Relaxed structures from a DFT study of La on Hf's site next to interstitial Cu in HfO2 (P21/c)

They can include metastable forms and reference structures, such as a clean host or a free molecule. Learned potentials proposed many of the starting structures, and made any amorphous part.

A periodic cell (CuHf47LaO96, charge -1, net moment 1 μB), relaxed in HSE06:
145
Lattice="-4.2489 10.3633 -5.2169 4.2489 10.3633 5.2169 11.0918 -5.1816 -5.2374" pbc="T T T"
Hf 7.797 5.357 -8.923
O 6.306 6.368 -7.807
O 6.665 3.797 -7.737
O 6.723 9.106 -7.611
O 8.514 0.929 -7.098
O 3.388 6.054 -7.05
O 8.585 6.088 -7.045
O 8.504 11.259 -7.048
Hf 5.109 4.957 -6.744
Hf 5.065 10.186 -6.733
Hf 7.324 2.359 -6.326
Hf 7.332 7.547 -6.293
Hf 2.205 7.562 -6.324
O 8.714 -1.487 -6.071
O 3.922 3.432 -6.066
O 3.931 8.63 -6.058
O 9.029 3.479 -6.04
O -1.193 8.63 -6.036
O 9.043 8.648 -6.022
O 5.732 1.265 -5.353
O 10.833 1.279 -5.353
O 0.628 6.444 -5.346
O 5.73 6.445 -5.31
O 10.875 6.433 -5.328
O 0.609 11.613 -5.321
O 5.729 11.639 -5.337
O 10.857 11.594 -5.341
O 6.218 3.937 -5.127
O 1.114 9.108 -5.112
O 6.209 9.109 -5.084
O 8.017 1.763 -4.418
O 2.938 6.939 -4.44
O 8.056 6.896 -4.421
O -2.197 12.106 -4.415
O 2.902 12.113 -4.385
O 8.033 12.083 -4.422
Hf 4.656 2.814 -4.159
Hf 9.763 2.801 -4.161
Hf 9.768 8.002 -4.15
La 9.723 -2.442 -4.089
Hf -0.438 7.972 -4.143
Hf 4.657 7.992 -4.14
Hf 9.767 13.146 -4.13
Hf -0.48 13.164 -4.135
Hf 4.633 13.161 -4.148
Hf 6.842 0.246 -3.682
Hf 11.976 0.214 -3.722
Hf 1.781 5.403 -3.735
Hf 6.855 5.399 -3.705
Hf 11.984 5.385 -3.713
Hf 1.754 10.577 -3.694
Hf 6.854 10.574 -3.71
Hf 12.001 10.588 -3.72
Hf 6.829 15.708 -3.702
O 3.531 4.36 -3.473
O 8.548 -0.679 -3.352
O 8.582 4.317 -3.438
O -1.593 9.485 -3.415
O 3.486 9.516 -3.435
O 8.559 9.487 -3.431
O 3.487 14.7 -3.441
O 8.612 14.7 -3.449
O 5.273 1.355 -2.724
O 10.423 1.359 -2.728
O 0.214 6.518 -2.732
O 5.297 6.53 -2.725
O 10.402 6.513 -2.737
O 0.204 11.701 -2.717
O 5.29 11.693 -2.742
O 10.399 11.676 -2.736
O 5.296 16.866 -2.719
O 0.849 3.879 -2.625
O 5.781 -1.337 -2.501
O 5.792 3.852 -2.509
O 10.9 3.853 -2.521
O 0.696 9.02 -2.5
O 5.776 9.03 -2.494
O 10.841 9.039 -2.54
O 0.674 14.203 -2.495
O 5.771 14.186 -2.531
O 2.518 0.863 -1.825
O 7.557 0.898 -1.75
O 7.578 6.035 -1.816
O 12.68 5.984 -1.756
O 2.52 6.065 -1.833
O 2.488 11.211 -1.787
O 7.592 11.221 -1.818
O 2.495 16.384 -1.8
Hf -0.858 4.935 -1.595
Hf 9.294 4.941 -1.551
Hf 4.215 -0.212 -1.525
Hf 4.213 4.969 -1.543
Hf -0.858 10.148 -1.512
Hf 4.213 10.146 -1.531
Hf 9.301 10.162 -1.542
Hf -0.893 15.33 -1.528
Hf 4.221 15.329 -1.541
Hf 1.318 2.397 -1.136
Hf 6.4 2.393 -1.079
Hf 11.55 2.37 -1.109
Hf 1.324 7.538 -1.092
Hf 6.424 7.556 -1.097
Hf 11.345 7.572 -1.074
Hf 1.335 12.742 -1.076
Hf 6.439 12.741 -1.117
Hf 1.343 17.895 -1.083
O 3.079 3.441 -0.836
O 13.284 3.42 -0.815
O 8.138 3.45 -0.812
O 3.046 8.632 -0.813
O 8.129 8.637 -0.823
O 3.067 13.797 -0.845
O -0.127 1.095 -0.183
O 9.794 6.415 -0.15
O 4.894 11.622 -0.151
O 4.855 6.43 -0.122
O 0.353 4.012 -0.002
O 5.399 14.314 0.031
O 5.347 3.932 0.115
O 10.461 3.917 0.079
O 0.258 9.11 0.118
O 5.342 9.105 0.103
O 10.379 9.116 0.109
O 0.263 14.276 0.116
O 0.258 19.39 0.124
O 12.017 6.888 0.732
O 2.074 6.888 0.789
O 7.125 6.929 0.821
O 2.087 12.09 0.835
O 7.185 12.1 0.782
O 2.075 17.285 0.79
Hf 3.854 13.185 1.042
Hf 3.79 7.967 1.066
Hf 8.866 7.968 1.092
Hf 5.994 5.385 1.517
Hf 6.041 10.573 1.488
O 2.681 14.777 1.687
O 2.615 4.316 1.802
O 2.611 9.472 1.805
O 7.736 9.492 1.798
O 4.504 11.62 2.425
O 4.437 6.5 2.493
O 4.94 8.983 2.709
Cu 2.777 12.695 3.343
Hf 3.403 10.025 3.693
